- tellurium disulfide in R-3m, biaxially strained by -1% in the (0001) plane: HSE06+D3 lowest zone-center optical phonon frequency (negative if imaginary) -66.94 cm^-1
- Al₆NbTi in Cmmm: DFT (r2SCAN) EPC constant λ 0.132, electronic MFP λe (T = 300 K) 17.86 nm
- AlGa₃La in I4mm: DFT-PBEsol volume 20.2 A^3/atom
- AuGa₂La₃ in P4/mmm, biaxially strained by -1.5% in the (001) plane: PET-OMat-S (machine-learned potential) strain energy Es 2.203 meV per atom, mean in-plane stress σ∥ (positive = tensile) -0.895 GPa